formula, case, method, mean Si-Br bond length [Å], shortest intermolecular Br-Br contact [Å], shortest intermolecular Br-Si contact [Å]
bulk solid SiBr4, "molecular solid, P21/c, 4 f.u. per primitive cell", rev-vdW-DF2, 2.215, 3.86, 4.23